Simulation summary

Q: What does r2SCAN meta-GGA give for Si(Al) (site 2 of 3) in La2PtPd3Al4 (P-4m2, no. 115) (1 in 16)?
A: The electronic density of states near the Fermi level (within about 0.4 eV) is 0.657 states/eV per atom.

Task: estimate the OFR2 result for Y(Hf) (next to 9 Hf, 1 Mo and 4 Pd) in Hf4MoPd (P4/mmm, no. 123) (1 in 16).
Answer: electronic density of states near the Fermi level (within about 0.4 eV) 1.218 states/eV per atom

Q: What does r2SCAN meta-GGA give for In(Sb) in Yb4Rh7Sb6 (Im-3m, no. 229) (1 in 24) (remark: doubtful: two programs disagree under PBEsol)?
A: The electronic density of states near the Fermi level (within about 0.4 eV) is 3.655 states/eV per atom.

Q: What does BEEF-vdW give for neutral v(Au) (8-fold site) in Y4Au3Zn (P4/mmm, no. 123) (32-atom cell) (remark: doubtful)?
A: The electronic density of states near the Fermi level (within about 0.4 eV) is 0.786 states/eV per atom.

Task: estimate the HSE06 hybrid DFT result for Re(Nb) in D022 niobium trialuminide (I4/mmm, no. 139) (1 in 9).
Answer: electronic density of states near the Fermi level (within about 0.4 eV) 0.176 states/eV per atom

Task: estimate the r2SCAN meta-GGA result for Pd(Ag) in ScAgGa (P-6m2, no. 187) (8.33% Pd).
Answer: electronic density of states near the Fermi level (within about 0.4 eV) 0.553 states/eV per atom

Task: estimate the WC result for S(P) in BaPd2P4 (I4/mmm, no. 139) (1 in 16).
Answer: electronic density of states near the Fermi level (within about 0.4 eV) 0.270 states/eV per atom

Task: estimate the optPBE-vdW result for Heusler ScPd2In.
Answer: electronic density of states near the Fermi level (within about 0.4 eV) 0.556 states/eV per atom